Simulation summary

Within MS1, Ta6W6S12SbTe11 (P31m) is found to have a density of electronic states g(E) within roughly 0.4 eV on either side of the Fermi level of 0.488 states/eV per atom.